DFT results

α-GaN, Mg on the Ga site next to Mg on the Ga site, charge -1, spin 1/2, about Cs symmetry, nucleus: Ga with 4 N at 1.93 to 1.95 Å, 1.93 Å from the atom with the most spin, mean of 2 alike by DD-PBE0 on HSE06 geometries (remark: the isotropic part lacks core polarization) => A_iso(⁶⁹Ga) -90.4 MHz, ⁶⁹Ga anisotropic hyperfine parameter b (A∥ = a + 2b) -1.84 MHz